DFT results

Within r2SCAN on HSE06 geometries, Cl on C's site next to Ga on Si's site in 4H-SiC (P63mc) (4H polytype, charge -1, spin 1/2, on the hexagonal site of C and the hexagonal site of Si, about C1 symmetry, nucleus: Si with 4 C at 1.88 to 1.89 Å and 1 Si at 2.64 Å, 2.64 Å from the atom with the most spin) is found to have a spin-up minus spin-down electron count in the atom's Voronoi cell of 0.054 electrons.
Si on Hf's site next to interstitial Cu in monoclinic HfO2 (P21/c) (charge 0, spin 1/2, about C1 symmetry, nucleus: Cu with 5 O at 2.02 to 2.23 Å, 1 Si at 2.16 Å and 2 Hf at 2.71 to 2.81 Å, part of the defect and with the most spin) was studied in HSE06, where its spin-up minus spin-down electron count in the atom's Voronoi cell equals 0.385 electrons, its integrated s spin density inside the atomic PAW sphere equals 0.022 electrons, its p-projected spin magnetization within the atom's PAW sphere equals 0.027 electrons and its N$_d$↑ − N$_d$↓ in the atom's PAW sphere equals 0.291 electrons.
A substitutional gold atom paired with a substitutional gallium atom in diamond cubic Si (Fd-3m) (charge +1, spin 1/2, about Cs symmetry, nucleus: Si with 4 Si at 2.33 to 2.36 Å, 6.14 Å from the atom with the most spin, mean of 2 alike) was studied in r2SCAN on HSE06 geometries, where its spin-up minus spin-down electron count in the atom's Voronoi cell equals 0.028 electrons.